[r2SCAN meta-GGA] Pd2Ba5Na (Immm): (ρλ)_max (worst transport axis) = 51.5 ×10⁻¹⁶ Ω m², transport spin polarization Pt = -9 %